Calculated properties

[r2SCAN] tetragonal ZrFe2P2 (I4/mmm): bulk modulus B = 203 GPa
[r2SCAN] tetragonal NdNi2Sb2 (P4/nmm): ε″ (interband, 0.5 eV) = 50, ε″ (interband, 0.75 eV) = 47, ε″ (interband, 1 eV) = 26, ε″ (interband, 1.25 eV) = 20, ε″ (interband, 1.5 eV) = 20, ε″ (interband, 2 eV) = 18
[r2SCAN] orthorhombic Y6ZnIn5 (Cmmm): nearest-neighbour Y–Zn distance = 3.17 angstrom, nearest-neighbour Y–In distance = 3.19 angstrom
[r2SCAN] orthorhombic La3YAg2 (Pmc21): spectral width of the indefinite-permittivity range = 0.00 eV, mean interband ε″ (800–2500 nm) = 40